1. MnZn3O4 [Pmmm, orthorhombic]: DFT-r2SCAN average volume per atom 10.0 Å³/atom
2. GdCdGa [P63/mmc]: DFT-r2SCAN net spin moment 2.50 μB per atom
3. anti-CdCl2-type Cs2O: PET-OMat-S (machine-learned potential) lowest q = 0 optical phonon frequency ν_opt (minus sign if imaginary) 50.32 cm^-1
4. ordered ZrAl1.5Ga0.5 [Fmmm, orthorhombic]: DFT-r2SCAN average volume per atom 17.7 Å³/atom
5. In2Au4SbBi [Cccm, orthorhombic]: DFT-PBEsol E_form -0.07 eV per atom
6. Ti2SiPTe2 [P-4m2, tetragonal]: rVV10 DOS within ~0.2 eV of E_F 0.350 states/eV per atom, VRH shear modulus G 31.88 GPa, VRH Young's modulus 79.37 GPa, elastic modulus C11 161.4 GPa, elastic modulus C12 37.02 GPa, elastic modulus C13 21.05 GPa
7. Ga2Mn5Ge [I-4m2, tetragonal]: DFT-PBEsol (remark: not the ground state) DOS within ~0.4 eV of E_F 1.035 states/eV per atom, maximum spin magnetic moment on a single atom 2.495 Bohr magnetons
8. Sn2Pd2Nd [I4/mmm, tetragonal], uniaxial strain ε = -3% along [100]: DFT-HSE06 calculated band gap 0.00 eV
9. ordered ZnS0.25Se0.75 [Amm2, orthorhombic]: DFT-r2SCAN longest center-to-vertex distance in the S coordination polyhedron 2.378 angstrom
10. W3TiCN3 [P3m1, trigonal]: DFT (LDA) DOS within ~0.2 eV of E_F 0.443 states/eV per atom
11. CsIF [I4/mmm, tetragonal]: PBE0 calculated minimum direct energy gap 3.726 eV
12. MnFeCo4Ga2 [P4/mmm]: DFT-r2SCAN DOS within ~0.2 eV of E_F 0.628 states/eV per atom, spin polarisation of the electronic states near the Fermi level -22.24 %, maximum spin magnetic moment on a single atom 3.181 Bohr magnetons, orbital contribution to the magnetic moment of the most magnetic element 0.015 Bohr magnetons
13. WRh4 [I4/m]: DFT-PBEsol DOS within ~0.2 eV of E_F 1.184 states/eV per atom
14. Pd4FeMn3 [P2/m, monoclinic], biaxially strained by -1% in the (001) plane: vdW-DF2 DOS within ~0.2 eV of E_F 0.721 states/eV per atom, spin polarisation of the electronic states near the Fermi level -53.94 %, maximum spin magnetic moment on a single atom 3.710 Bohr magnetons
15. MgGeIn2O5 [P3m1, trigonal]: TASK (remark: doubtful) hole effective mass m_h* harmonically averaged over directions 2.116 mₑ
16. MgCoIrSn [F-43m]: DFT-HSE06 net spin moment 0.37 μB per atom
17. C2H6Cl2STe [P21, monoclinic]: SevenNet-l3i5+D3(BJ) (machine-learned potential) E_form -0.31 eV per atom
18. InFe6Sb [P4/mmm, tetragonal], biaxially strained by +1.2% in the (001) plane: HSE12 (remark: doubtful) E_strained − E_unstrained 1.091 meV/atom, average in-plane stress (tensile positive) 0.950 GPa
19. CdRuBa2N [P4/mmm, tetragonal], fixed Ba2RuZnN cell: DFT-r2SCAN DOS within ~0.2 eV of E_F 0.494 states/eV per atom, VRH shear modulus G 30.23 GPa, VRH Young's modulus 78.76 GPa, elastic modulus C11 109.5 GPa, elastic modulus C12 14.90 GPa, elastic modulus C13 35.02 GPa
20. ordered BeS0.5Se0.5 [I-42d, tetragonal], biaxially strained by -1% in the (100) plane: DFT-PBEsol average volume per atom 15.3 Å³/atom
21. ordered BeCl1.5I0.5 [Cm, monoclinic]: r²SCAN+D3(BJ) average volume per atom 26.1 Å³/atom
22. Hf6NO [P-3, trigonal]: DFT-PBEsol average volume per atom 16.9 Å³/atom
23. GeH2 [Pnma, orthorhombic]: MACE-MPA-0 (machine-learned potential) (remark: doubtful: it relaxed to a cell whose proportions differ from the given one's by over 8%) average volume per atom 14.3 Å³/atom
24. CuGaInO4 [R3m, rhombohedral]: DFT-PBEsol E_form -1.38 eV per atom
25. Sn2CoAu4S7 [C2, monoclinic]: rSCAN (remark: not the ground state) net spin moment 0.21 μB per atom
26. SnZn3Au12 [P4/mmm, tetragonal]: DFT-r2SCAN (remark: doubtful: it includes the strain energy of another functional's geometry) E_form -0.07 eV per atom
27. ordered Au2Te0.5Se2.5 [I4/m, tetragonal], fixed Ag4TeSe5 cell: r²SCAN+D3(BJ) DOS within ~0.2 eV of E_F 0.438 states/eV per atom
28. AlRh3Ce2 [R-3m, rhombohedral], fixed La2Rh3Al cell: DFT-r2SCAN calculated band gap 0.00 eV
29. Pd7Nb6 [R-3m, rhombohedral]: PET-OMat-S (machine-learned potential) average volume per atom 16.7 Å³/atom
30. Pt2ZnGe2 [P-3m1], at 4 GPa: mTASK DOS within ~0.2 eV of E_F 0.352 states/eV per atom
31. Mo2Nb2CN3 [P3m1, trigonal], uniaxial strain ε = +2.4% along [0001]: DFT-PBEsol average volume per atom 10.5 Å³/atom
32. Nb2Ta2CN3 [Cm, monoclinic], uniaxial strain ε = -1% along [100]: DFT-r2SCAN longest center-to-vertex distance in the Ta coordination polyhedron 2.232 angstrom, average Poisson strain 0.247 %